| crystal | space group | functional | result |
|---|---|---|---|
| Na₃Ag(CO₃)₂ | C2/m | r2SCAN meta-GGA | average Bader charge of Na 0.90 e; average Bader charge of Ag 0.70 e; average Bader charge of C 2.33 e; average Bader charge of O -1.34 e |
| Ta₄MnPt₅ | P4/mmm | r2SCAN meta-GGA | average Bader charge of Ta 1.19 e; average Bader charge of Mn 0.89 e; average Bader charge of Pt -1.13 e |
| CrMnRh₂ | P4/mmm | r2SCAN meta-GGA | average Bader charge of Cr 0.84 e; average Bader charge of Mn 0.69 e; average Bader charge of Rh -0.77 e |
| ThPd₆Pb | P4/mmm | r2SCAN meta-GGA | average Bader charge of Th 1.81 e; average Bader charge of Pd -0.40 e; average Bader charge of Pb 0.59 e |
| SrPdCu | Imma | r2SCAN meta-GGA | average Bader charge of Sr 1.26 e; average Bader charge of Pd -0.90 e; average Bader charge of Cu -0.36 e |
| Gd₂Ti₂O₅Te₂ | I4/mmm | r2SCAN+rVV10 | average Bader charge of Gd 1.89 e; average Bader charge of Ti 2.28 e; average Bader charge of O -1.25 e; average Bader charge of Te -1.04 e |
| PdAsTe | P213 | r2SCAN meta-GGA | average Bader charge of Pd -0.13 e; average Bader charge of As 0.04 e; average Bader charge of Te 0.09 e |
| YNi₃ZnB | P6/mmm | r2SCAN meta-GGA | average Bader charge of Y 1.69 e; average Bader charge of Ni -0.40 e; average Bader charge of Zn -0.14 e; average Bader charge of B -0.34 e |
| VRhGe | Pnma | r2SCAN meta-GGA | average Bader charge of V 1.13 e; average Bader charge of Rh -0.89 e; average Bader charge of Ge -0.24 e |
| CaAgAl3 | I4mm | r2SCAN meta-GGA | average Bader charge of Ca 1.39 e; average Bader charge of Ag -2.00 e; average Bader charge of Al 0.20 e |
| thallium monotelluride (TlTe) | I4/mcm | r2SCAN+rVV10 | average Bader charge of Tl 0.43 e; average Bader charge of Te -0.43 e |
| MnRuRhSn | F4̄3m | r2SCAN meta-GGA | average Bader charge of Mn 0.84 e; average Bader charge of Ru -0.68 e; average Bader charge of Rh -0.78 e; average Bader charge of Sn 0.62 e |
| Ag₂AsSe₂S | Cmc2₁ | r2SCAN+rVV10 | average Bader charge of Ag 0.36 e; average Bader charge of As 0.71 e; average Bader charge of Se -0.43 e; average Bader charge of S -0.58 e |
| Rb₂AgGdCl₆ | Fm3̄m | r2SCAN+rVV10 | average Bader charge of Rb 0.90 e; average Bader charge of Ag 0.65 e; average Bader charge of Gd 2.06 e; average Bader charge of Cl -0.75 e |
| Ti₄TaNb₂ | P1̄ | r2SCAN meta-GGA | average Bader charge of Ti 0.57 e; average Bader charge of Ta -0.95 e; average Bader charge of Nb -0.66 e |
| CaGa₂Sb₂O₇ | R32 | r2SCAN meta-GGA | average Bader charge of Ca 1.69 e; average Bader charge of Ga 1.93 e; average Bader charge of Sb 1.87 e; average Bader charge of O -1.33 e |
| YSc₅Au₆ | Immm | r2SCAN meta-GGA | average Bader charge of Y 1.73 e; average Bader charge of Sc 1.65 e; average Bader charge of Au -1.67 e |
| Cu₂BrCl₃ | C2/m | r2SCAN+U+rVV10 | average Bader charge of Cu 0.96 e; average Bader charge of Br -0.38 e; average Bader charge of Cl -0.51 e |
| Ti₃AlO | Pm3̄m | r2SCAN meta-GGA | average Bader charge of Ti 0.96 e; average Bader charge of Al -1.30 e; average Bader charge of O -1.58 e |
| Ag₅ZnAl₂ | Pbam | r2SCAN meta-GGA | average Bader charge of Ag -0.51 e; average Bader charge of Zn 0.32 e; average Bader charge of Al 1.12 e |
| Nb₆W₅Al | Immm | r2SCAN meta-GGA | average Bader charge of Nb 0.64 e; average Bader charge of W -0.80 e; average Bader charge of Al 0.16 e |
| Nb₅Mo₅Si₆ | Cm | r2SCAN meta-GGA | average Bader charge of Nb 0.80 e; average Bader charge of Mo 0.24 e; average Bader charge of Si -0.86 e |
| Ca₈PdAu₅ | I4̄ | r2SCAN meta-GGA | average Bader charge of Ca 1.36 e; average Bader charge of Pd -1.91 e; average Bader charge of Au -1.79 e |
| BaGa2SiS6 | P1 | r2SCAN meta-GGA | average Bader charge of Ba 1.60 e; average Bader charge of Ga 1.31 e; average Bader charge of Si 2.70 e; average Bader charge of S -1.15 e |
| RbDy(SO4)2 | Pnna | r2SCAN meta-GGA | average Bader charge of Rb 0.92 e; average Bader charge of Dy 2.34 e; average Bader charge of S 4.08 e; average Bader charge of O -1.43 e |
| Zr4Ti2In3N3 | C2/c | r2SCAN meta-GGA | average Bader charge of Zr 1.49 e; average Bader charge of Ti 1.38 e; average Bader charge of In -0.93 e; average Bader charge of N -1.97 e |
| Au10Zn6Ga | P-31m | r2SCAN meta-GGA | average Bader charge of Au -0.44 e; average Bader charge of Zn 0.63 e; average Bader charge of Ga 0.59 e |
| Y3Mg3RhPtCu | P-6 | r2SCAN meta-GGA | average Bader charge of Y 1.58 e; average Bader charge of Mg 1.34 e; average Bader charge of Rh -2.89 e; average Bader charge of Pt -2.84 e; average Bader charge of Cu -3.02 e |
| Rb2AcNp2O7 | P21 | r2SCAN+U | average Bader charge of Rb 0.85 e; average Bader charge of Ac 2.28 e; average Bader charge of Np 2.55 e; average Bader charge of O -1.30 e |
| KTlHgF₆ | P312 | r2SCAN meta-GGA | average Bader charge of K 0.92 e; average Bader charge of Tl 1.93 e; average Bader charge of Hg 1.33 e; average Bader charge of F -0.70 e |
| Pb₂MgFeO₆ | R3 | r2SCAN+U | average Bader charge of Pb 1.89 e; average Bader charge of Mg 1.76 e; average Bader charge of Fe 1.91 e; average Bader charge of O -1.24 e |
| V₇Si | I4/mmm | r2SCAN meta-GGA | average Bader charge of V 0.20 e; average Bader charge of Si -1.40 e |